Compound, Space group, System, Theory, E_vac − E_VBM [eV]
chalcopyrite BeGeP2 (101) surface, -, "half a plane of P termination above Be, from the bulk band edges", HSE06 hybrid DFT, 5.28
monoclinic CrCa2SbO6 (001) surface, "P21/c, No. 14", "Ca2O2 termination above 2 O, from the bulk band edges", HSE06 hybrid DFT, 4.66
calciborite (CaB2O4), Pccn, "(110) surface, ending in Ca over O, from the bulk band edges", HSE06 hybrid DFT, 5.63
quadruple perovskite CaCu3Mn4O12, Im-3, "(110) surface, ending in 2 O over O, from the bulk band edges", r2SCAN meta-GGA, 6.03